When HfZr (P-6m2) (+3% biaxial strain in the (0001) plane) is calculated with rSCAN, the N(E) within ~0.2 eV of E_F is 0.763 states/eV per atom, the average electron speed at the Fermi level is 3.915 10⁵ m/s, the strain energy per atom is 24.12 meV atom⁻¹ and the mean in-plane stress σ_∥ (positive = tensile) is 5.449 GPa.
We ran r²SCAN on rhombohedral Mg3IrO6 (R-3, #148) (+2% biaxial strain in the (0001) plane) and found that its (0001) out-of-plane strain is -2.039 %.
We ran r2SCAN+D3(BJ) on hexachlorobenzene (C6Cl6) (+0.5% biaxial strain in the (100) plane) and found that its CBM effective mass is 0.81 m_0.
When Y3ScO6 (R-3) (+3% uniaxial strain along [0001]) is calculated with r²SCAN, the strain energy per atom is 5.080 meV atom⁻¹ and the uniaxial tensile stress (negative in compression) is 4.066 GPa.
We ran rev-vdW-DF2 on hexagonal Mo3VS8 (P-6m2, #187) and found that its volume per atom is 17.6 Å3/atom.
We ran PET-OMat-S+D3(BJ) (machine-learned potential) on cubic Kr (Fm-3m, #225) (at 2 GPa) and found that its volume per atom is 39.0 Å3/atom.
When tetragonal PtNiAl2 (P4/mmm, #123) (P4/mmm order with 67% unlike pairs) is calculated with r²SCAN, the volume per atom is 13.2 Å3/atom.
We ran GGA-PBEsol on rhombohedral LiSc4Ru2 (R-3m, #166) and found that its enthalpy of formation is -0.31 eV/atom.
When tetragonal ZnNi3 (I4/mmm, #139) (on the lattice of NbNi3) is calculated with r²SCAN, the magnetic moment is 0.42 Bohr magnetons per atom.
We ran LAK on TiPtTe4 (P2/m) (at 1.5 GPa) and found that its N(E) within ~0.2 eV of E_F is 0.484 states/eV per atom.
We ran r²SCAN on tetragonal OsAl2B2 (P4/mbm, #127) (on the lattice of FeAl2B2) and found that its calculated energy band gap is 0.00 eV.
We ran GGA-PBEsol on hexagonal Zr4AlSiC2 (P-6m2, #187) and found that its volume per atom is 16.4 Å3/atom.
When monoclinic CaAg2GeS3Se (P21, #4) is calculated with GGA-PBEsol, the harmonic average of the effective mass of holes over crystal directions is 0.642 m_0.
When monoclinic Ba3Sc2Bi4 (C2/m, #12) (-1.5% biaxial strain in the (100) plane) is calculated with r²SCAN, the CBM effective mass is 1.74 m_0.
We ran HSE on monoclinic Mn3IrRhSe8 (Cm, #8) (at 4 GPa) (remark: not the ground state) and found that its calculated energy band gap is 0.00 eV.
When monoclinic ordered Cd0.75Zn0.25Te (C2/m, #12) is calculated with GGA-PBEsol, the N(E) within ~0.2 eV of E_F is 0.489 states/eV per atom.
We ran rev-vdW-DF2 on orthorhombic PbMgSe2 (Pmmn, #59) (+3% shear strain between [010] and [100]) and found that its strain energy per atom is 3.192 meV atom⁻¹ and its shear stress τ is 1.174 GPa.
We ran HSE on triclinic Sr2BiSbO2S3 (P-1, #2) (P-1 order with 80% unlike pairs) and found that its relative energy vs. Cm ordering is -0.320 meV atom⁻¹.
When orthorhombic ScOCl (Pmmn, #59) is calculated with GGA-PBEsol (remark: doubtful), the harmonic average of the effective mass of holes over crystal directions is 0.887 m_0.
We ran GGA-PBEsol on tetragonal Ta7Mo (I4/mmm, #139) (+1% biaxial strain in the (001) plane) and found that its calculated energy band gap is 0.00 eV.
We ran PET-OMAD-S+D3(BJ) (machine-learned potential) on La2SiBr2 (R-3m) and found that its enthalpy of formation is -1.44 eV/atom.
We ran LDA on tetragonal Ba2RuHgN (P4/mmm, #123) (remark: without LO-TO splitting) and found that its highest optical phonon frequency at Γ is 745 cm-1.
When monoclinic CdHfSi2O7 (C2, #5) is calculated with M08-SO, the calculated energy band gap is 8.35 eV.
We ran r²SCAN on tetragonal LaRuCrSi2 (I-4m2, #119) and found that its theoretical density is 6.420 g/cm3, its average nearest-neighbour interatomic distance is 2.587 angstrom, its lattice parameter along the a axis is 4.165 angstrom, its lattice constant c is 10.38 angstrom and its average of the 4 shortest interatomic distances from the Cr site is 2.423 angstrom.